Computed values

We ran ωB97M-V//ωB97X-D3(BJ) on the vapor-phase elimination of atomic Cl from GaCl<sub>3</sub>(PH<sub>3</sub>) to give GaCl<sub>2</sub>(PH<sub>3</sub>) (remark: not checked against measurements) and found that its bond cleavage energy at 0 K is 4.34 eV.

When a Si atom (bonded to 3 C and Cl) of intact adsorbed SiMe3Cl on pristine TiN(100) (coverage 0.86 per nm²) is calculated with PBEsol ΔSCF on r²SCAN+rVV10 geometries (remark: not checked against measurements; at best metastable, as a reacted form is lower; the hole is probably overscreened in this small cell), the ΔBE(Si 2p3/2) vs. Si bonded to 3 C and Cl in Me3SiCl(g) after adding Φ of the adsorbate-free surface is -1.53 eV.

When gaseous Hdmpd (name: 2,4-dimethyl-1,3-pentadiene) is calculated with r²SCAN-D4//ωB97X-D3(BJ), the adiabatic ionization energy is 7.56 eV.

We ran LAK on r²SCAN geometries on an O atom (bonded to 1 In, 1 Ga and 2 Zn; 2.92 Å from the defect) at an O vacancy (charge 0; the missing O was bonded to 2 In and 2 Ga; nearest metals In at 1.6 Å, Ga at 2.0 Å, Ga at 2.4 Å, In at 2.6 Å and Zn at 2.9 Å) in amorphous InGaZnO4 (remark: such values missed their lab check; a learned potential made the glass) and found that its ¹⁷O QCC (C_Q) is -1.54 MHz.

We ran HSE06-D3(BJ)//r²SCAN+rVV10 on the etch step (*N)2(*NH)Si(OCH3) + HF(g) → (*N)2SiF(OCH3)···*NH2 (HF adding across the Si-N back bond (to *NH)) on β-Si3N4(0001) with 6.0 NH2 and 6.0 NH per nm² (1.50 nm² cell) (remark: r2SCAN+rVV10 missed its lab check on barriers) and found that its E<sub>a</sub> (from the adsorbed state) is 1.49 eV, its transition state energy E<sub>TS</sub> referenced to the free reactants is 0.79 eV and its ΔE‡_rev is 0.30 eV.

We ran r²SCAN on HSE06 geometries on a pair made of a substitutional aluminum impurity at the titanium site and an oxygen-site vacancy in rutile titania [P4<sub>2</sub>/mnm] (charge 0, spin 1/2, about C1 symmetry, nucleus: O with 1 Al at 1.76 Å and 2 Ti at 1.84 to 2.01 Å, 2.01 Å from the atom with the most spin) (remark: in a test radical the isotropic part was over 25% off the all-electron value) and found that its ¹⁷O Fermi contact term is 1.76 MHz and its electron–nuclear dipolar coupling constant T for ¹⁷O (A∥ = A<sub>iso</sub> + 2T) is -0.91 MHz.

When a Ga atom (neighbours O at 1.78, 1.81 and 1.89 Å; H at 1.66 Å; nearest metal Zn at 2.82 Å; 1.66 Å from the defect) at an O vacancy holding two H (charge 0; as two H on metals; the missing O was bonded to 2 Ga and 1 Zn; nearest metals Ga at 1.7 Å, Zn at 1.9 Å, Ga at 2.9 Å, Zn at 3.4 Å and Zn at 3.6 Å) in amorphous Ga-Zn-O with Ga:Zn = 1:5 is calculated with LAK ΔSCF on r²SCAN geometries (remark: not checked against measurements; a learned potential made the glass; includes a lasting rearrangement of the glass), the XPS chemical shift ΔE<sub>b</sub> of the Ga 2p level relative to its mean in the defect-free film is -0.12 eV.

We ran RPBE on an yttrium substitutional in fcc iridium [Fm-3m] (remark: the same calculation in PBEsol missed its lab check) and found that its defect relaxation volume is 8.5 Å³, its rate of change of formation energy with (111) in-plane biaxial tensile strain is -265 meV/% and its strain derivative of the defect formation energy under uniaxial tension along [100] is -79 meV/%.

When the aqueous reaction SiH(NH2)2(SiH3) + H2O → SiH(OH)(NH2)2 + SiH4 (undissociated molecules at 1 mol/L in pure water, no explicit solvent) is calculated with ωB97M-V/C-PCM//B3LYP-D4 (remark: checked against only a few measurements), the Δ<sub>r</sub>G(25 °C) is -129.6 kJ/mol.

We ran RPBE//r²SCAN+rVV10 on the reaction C2H5* → H* + C2H4(g) (β-hydride elimination; the group's β H atom goes to a surface Ga atom that is two bonds from its site) at the two atoms of one dimer (Ga-C2H5 and bare As) on otherwise clean GaAs(001)-c(4×4)α (the dimer is the middle one of its block, 1.28 nm² cell) (remark: not checked against measurements) and found that its reaction energy to the separated products is 1.31 eV, its ΔE<sub>rxn</sub> (adsorbed products, before desorption) is 1.27 eV and its energy of desorption of the gaseous product is 0.04 eV.

We ran r²SCAN-D4//ωB97X-D3(BJ) on the gas-phase dissociative electron attachment e⁻ + Zn(CH2Ph)Cl → ZnCl + CH2Ph⁻ (remark: not checked against measurements) and found that its thermochemical onset at 0 K is 1.62 eV.

We ran ωB97X-D3(BJ) on gaseous PCl2(SH)⁻ (doublet, anion of: dichloro(sulfanyl)phosphine) and found that its Hirshfeld charge on P is 0.01 e, its lowest net atomic charge on Cl from Hirshfeld population analysis is -0.51 e, its most positive chlorine Hirshfeld atomic charge is -0.37 e, its Hirshfeld charge q(SH) is -0.14 e, its Hirshfeld ρ<sub>s</sub>(P) is 0.75 and its minimum Hirshfeld atomic spin population ρ<sub>s</sub>(Cl) is 0.04.